DFT results

Ag<sub>2</sub>CsP (I4<sub>1</sub>/amd) / MACE-MPA-0 (machine-learned potential) (remark: doubtful: it relaxed to a cell whose proportions differ from the given one's by over 8%) / formation energy: -0.2 eV per atom
HgMg<sub>2</sub>O<sub>3</sub> (P2/m) / PBEsol / formation energy: -1.8 eV per atom
LiPd<sub>5</sub> (Cmmm) / r²SCAN / V/N: 14 Å3/atom
Co<sub>4</sub>Fe<sub>5</sub>Mn (P4/mmm) / PBEsol / formation energy: 0.0 eV per atom